AgCuSe6 [#12], ε_biax = +1% in the (100) plane | rev-vdW-DF2 | volume: 24.5 Å³/atom
NbWAl10 [#149] | DFT-r2SCAN | bulk modulus: 129 GPa
WPd3 [#123] | BEEF-vdW | density of states within about 0.2 eV of the Fermi level: 0.791 states/eV per atom | mean Fermi velocity: 4.572 10⁵ m/s
RbNa2TcO4 [I-4] | DFT-HSE06 | mean electron mass: 2.74 m_e
MnPd3Ni12 [P4/mmm] | DFT-PBEsol | bulk modulus: 209 GPa
TiAgSi2 [#129] | DFT-r2SCAN | density of states within about 0.2 eV of the Fermi level: 0.447 states/eV per atom | shear modulus (Hill average): 70.29 GPa | Young's modulus (Hill average): 178.2 GPa | elastic constant C11: 212.9 GPa | elastic constant C12: 135.6 GPa | elastic constant C13: 73.54 GPa
Np2Rh2Sn [#127], +1% uniaxial strain parallel to [001] | DFT-r2SCAN | volume: 21.2 Å³/atom
Hf3Zr2In3 [#71] | DFT-HSE06 | density of states within about 0.2 eV of the Fermi level: 0.552 states/eV per atom | shear modulus (Hill average): 49.95 GPa | Young's modulus (Hill average): 129.4 GPa | Poisson's ratio (Hill average): 0.296 | longitudinal speed of sound in a polycrystal: 4.144 km/s | transverse speed of sound in a polycrystal: 2.231 km/s
LuCuO2 [#194] | BEEF-vdW | bulk modulus: 116 GPa
BaP2O6 (barium metaphosphate) [#15] | N12 | hole mass (harmonic mean over directions): 2.681 m_e
K6Fe2O5 [#8], +0.8% uniaxial strain parallel to [001] | SevenNet-l3i5 (machine-learned potential) | volume: 21.2 Å³/atom
Ti2TaV3C4 [#164], at 12 GPa | DFT-HSE06 | theoretical band gap: 0.00 eV